{"formula": "Nb3AsP2", "sg": "C2", "case": "+1.6% biaxial strain in the (100) plane", "xc": "r2SCAN meta-GGA", "remark": "doubtful: the k-mesh, or the interpolation on it, may be too coarse", "shortest bond length from As to its first coordination sphere [Å]": 2.588}
{"formula": "TiNbO4", "sg": "Pmn21", "xc": "DFT (PBE)", "average volume per atom [Å³ per atom]": 11.3}
{"formula": "arsenopyrite (iron sulfarsenide)", "case": "+4.5% shear strain between [100] and [010]", "xc": "rSCAN", "average electron effective mass [m₀]": 2.92}
{"formula": "Mn2AuIn intermetallic", "sg": "P4/mmm", "xc": "DFT (PBE)", "lattice parameter a [Å]": 3.417, "cell parameter along the c axis [Å]": 5.920, "volumetric mass density [g/cc]": 10.13, "mean distance to the closest neighbouring atom [Å]": 2.777, "shortest bond length from In to its first coordination sphere [Å]": 2.898, "longest In bond length in the first coordination shell [Å]": 2.960}
{"formula": "Au7In3Sn2Bi3 intermetallic", "sg": "P3m1", "case": "-1.5% biaxial strain in the (0001) plane", "xc": "DFT (PBE)", "lattice parameter a [Å]": 4.551, "cell parameter along the c axis [Å]": 21.12, "volumetric mass density [g/cc]": 11.34, "mean distance to the closest neighbouring atom [Å]": 2.885, "shortest bond length from Au to its first coordination sphere [Å]": 2.775, "strain along the (0001) plane normal [%]": 3.038}
{"formula": "ordered RuGe0.25Si0.75", "sg": "R3", "xc": "DFT-LDA", "formation energy from the elements [eV atom⁻¹]": -0.58}
{"formula": "ordered Sn0.125Si0.375Ge0.5", "sg": "P-4m2", "case": "-1.6% uniaxial strain along [001]", "xc": "PET-MAD-S 1.6 (machine-learned potential)", "remark": "without LO-TO splitting", "highest-frequency Γ mode without LO–TO splitting [cm⁻¹]": 397}
{"formula": "ordered Si0.5Ge0.5", "sg": "I-4m2", "xc": "PET-OMAD-S (machine-learned potential)", "average volume per atom [Å³ per atom]": 21.3}
{"formula": "manganese bromide (MnBr2)", "sg": "P4_2/mnm", "experimental value": "MnBr2 (CdI2 type, P-3m1): ordered moment = 5 μB (for Mn)", "xc": "DFT-LDA", "remark": "not the ground state", "maximum site-projected spin moment [μ_B]": 4.370}
{"formula": "barium hafnium zirconium oxide Ba2HfZrO6", "sg": "P4/mmm", "case": "at 4.5 GPa", "xc": "vdW-DF", "average electron effective mass [m₀]": 0.50}
{"formula": "cesium nickel cadmium oxide Cs6NiCdO2", "sg": "P-6m2", "case": "-1.5% biaxial strain in the (10-10) plane", "xc": "DFT (PBE)", "⟨σ∥⟩ (tension positive) [GPa]": -0.250}
{"formula": "MnFe2Pd9", "sg": "P4/mmm", "case": "on the lattice of MnFe2Ni9", "xc": "LDA (VWN)", "magnetic moment [Bohr magnetons per atom]": 0.97}
{"formula": "ZrTi3Si3Ge", "sg": "Pm", "case": "-3% biaxial strain in the (001) plane", "xc": "DFT (PBEsol)", "average volume per atom [Å³ per atom]": 15.0}
{"formula": "Fe3CoPdAu", "sg": "Amm2", "xc": "DFT (PBEsol)", "volumetric mass density [g/cc]": 11.48, "mean distance to the closest neighbouring atom [Å]": 2.532, "lattice parameter a [Å]": 3.685, "b lattice parameter [Å]": 3.772, "cell parameter along the c axis [Å]": 11.03, "⟨dNN⟩ (Au site, 12-fold coordination) [Å]": 2.650}
{"formula": "gallium aluminum indium oxide Ga2AlInO6", "sg": "R3", "case": "-1% biaxial strain in the (0001) plane", "xc": "PET-OMat-S (machine-learned potential)", "average volume per atom [Å³ per atom]": 10.3}
{"formula": "BiSb3Se4Te2", "case": "sheet, -1.6% biaxial strain in its plane", "xc": "HSE06@PBE", "electron affinity χ [eV]": 4.38}
{"formula": "europium palladium silver arsenide EuPdAgAs2", "sg": "P4/nmm", "xc": "MACE-MPA-0 (machine-learned potential)", "modulus of rigidity (Hill average) [GPa]": 17.72, "isotropic Young's modulus in the Voigt–Reuss–Hill (VRH) scheme [GPa]": 48.99, "C11 [GPa]": 95.90, "C12 [GPa]": 46.55, "C13 [GPa]": 61.03, "C33 [GPa]": 99.33}
{"formula": "Mo3Ni", "sg": "Pm-3m", "xc": "DFT (PBE)", "remark": "without LO-TO splitting", "highest-frequency Γ mode without LO–TO splitting [cm⁻¹]": 256}
{"formula": "NbRe3 intermetallic", "sg": "Cmmm", "xc": "SevenNet-l3i5 (machine-learned potential)", "average volume per atom [Å³ per atom]": 15.7}
{"formula": "rutile FeF2", "sg": "P42/mnm", "experimental value": "density = 4.28 g/cm³ (rutile), a = 4.69, c = 3.309 Å (tetragonal)", "xc": "DFT (PBEsol)", "volumetric mass density [g/cc]": 4.342, "mean distance to the closest neighbouring atom [Å]": 1.984, "lattice parameter a [Å]": 4.649, "cell parameter along the c axis [Å]": 3.321, "⟨dNN⟩ (Fe site, 6-fold coordination) [Å]": 2.069}
{"formula": "B2 CoAl", "sg": "Pm-3m", "case": "on the lattice of CoFe", "experimental value": "unstrained CoAl (CsCl type, Pm-3m): bulk modulus = 162 GPa", "xc": "DFT (PBE)", "incompressibility [GPa]": 188}
{"formula": "CrAl3O6", "sg": "R3", "xc": "r2SCAN meta-GGA", "maximum site-projected spin moment [μ_B]": 2.865}
{"formula": "LaScSi2O7", "sg": "C2", "case": "on the lattice of YScSi2O7", "xc": "DFT (PBEsol)", "calculated E_gap [eV]": 4.92}
{"formula": "lead cadmium telluride PbCdTe2", "sg": "R-3m", "xc": "DFT-LDA", "average volume per atom [Å³ per atom]": 29.1}